Co9P4 (Pm-3m)
functional: r²SCAN
volume: 11 Å3/atom